According to PBEsol at r²SCAN's lattice, B on Ga's site next to interstitial N in wurtzite GaN (space group P63mc) (charge 0, Cs symmetry) has a length of the defect's N-N bond of 1.358 Å and a minimum B-N bond distance at the defect site of 1.500 Å.